Calculated properties

crystal & system & theory & remark & mean effective coordination number of Ti & mean bond length of Ti [Å] & mean Bader charge of Ti [e] & mean change in the bond vectors far from the dopants [Å] \\
\hline
isolated slab of 6 cation layers cleaved from bulk rutile SnO$_2$ (P42/mnm) along the (110) plane & 1 Ti_Sn in a bare 2×1 cell of 43 Å², dopants in the first subsurface cation layer & r2SCAN+rVV10 & not checked against measurements & 5.9 & 1.981 & 2.40 & 0.00 \\